formula, system, method, remark, "E_th (thermochemical, 0 K) [eV]"
gas-phase dissociative electron attachment e⁻ + AlMe3(py) → AlMe2(py) + CH3⁻, py: pyridine, r2SCAN-D4//ωB97X-D3(BJ), not checked against measurements, 2.95
the gas-phase dissociative ionization e⁻ + WO2F2 → WOF2 + O⁺ + 2 e⁻, -, B2GP-PLYP-D3(BJ)//ωB97X-D3(BJ), not checked against measurements, 20.87
gas-phase reaction e + MnO2Cl → MnO2 + Cl⁺ + 2e, -, PBE0-D3(BJ)//ωB97X-D3(BJ), not checked against measurements; a ground state's spin is unsure, 16.13
gas-phase dissociative electron attachment e⁻ + BiPh3 → BiPh2 + Ph⁻, -, PBE0-D3(BJ)//ωB97X-D3(BJ), not checked against measurements, 1.70
gas-phase dissociative ionization e⁻ + MoO2Cl(NEtMe) → MoO2(NEtMe)⁺ + Cl + 2 e⁻, -, B2GP-PLYP-D3(BJ)//ωB97X-D3(BJ), not checked against measurements, 12.08
the gas-phase dissociative electron attachment e⁻ + BCl2(StBu) → BCl2 + StBu⁻, -, B2GP-PLYP-D3(BJ)//ωB97X-D3(BJ), not checked against measurements, 2.40
the gas-phase dissociative electron attachment e⁻ + AlCl2(NEtMe) → AlCl(NEtMe) + Cl⁻, -, r2SCAN-D4//ωB97X-D3(BJ), not checked against measurements, 1.42
gas-phase dissociative ionization e⁻ + NEtMe → CH3CH2NCH2 + H⁺ + 2 e⁻, parent molecule: ethylmethylaminyl radical, B2GP-PLYP-D3(BJ)//ωB97X-D3(BJ), not checked against measurements, 14.98
gas-phase dissociative electron attachment e⁻ + InMe(SiMe3) → InMe⁻ + SiMe3, -, PBE0-D3(BJ)//ωB97X-D3(BJ), not checked against measurements, 0.89
dissociative ionization of gaseous NI by electron impact to form N⁺ + I + 2 e⁻, -, ωB97M-V//ωB97X-D3(BJ), not checked against measurements, 16.08
gas-phase dissociative ionization e⁻ + AlMe2Ph → AlMe2 + Ph⁺ + 2 e⁻, -, ωB97M-V//ωB97X-D3(BJ), not checked against measurements, 12.21
gas-phase dissociative electron attachment e⁻ + SnH3Et → SnH2Et + H⁻, -, ωB97M-V//ωB97X-D3(BJ), not checked against measurements, 2.45